First-principles data

According to PBEsol, MgSn₅ [P6̄2m, hexagonal] (remark: without LO-TO splitting) has a maximum zone-center phonon frequency (no LO-TO splitting) of 158 cm^-1. At the r2SCAN level, Y4MoAl3 [I4/mmm] (on the lattice of Sc4MoAl3) shows a DOS near EF (about ±0.2 eV) of 0.573 states/eV per atom. According to PBEsol, RuCuAl₂ [Cm, monoclinic] (in the unit cell of NiCuAl₂) has a calculated bandgap energy of 0.00 eV. According to HSE06, BiS₂ [C2/c, monoclinic] (remark: without LO-TO splitting) has a maximum zone-center phonon frequency (no LO-TO splitting) of 482 cm^-1. At the PBEsol level, Hg2AgInSe4 [I-42m] shows a volume of 28.1 Å³ per atom. According to PET-OMAD-S (machine-learned potential), RbLaSe₂ [P3̄m1, trigonal] has an E_f of -1.65 eV/atom. At the r2SCAN+D3(BJ) level, BiSeI [Cmc2₁, orthorhombic] shows an a of 4.215 Å, a b-axis length of 7.298 Å, a c-axis length of 13.59 Å, a ρ_calc of 6.591 g/cc, a mean nearest-neighbour (NN) spacing of 2.984 Å and a mean nearest-neighbour (NN) distance of iodine for a coordination number of 3 of 3.243 Å. Experiment gives BiSeI (Pnma) a density of 7.16 g/cm³ (298 K, X-ray). At the WC level, Ni₂B [I4/mcm, tetragonal] shows a DOS near EF (about ±0.2 eV) of 0.607 states/eV per atom.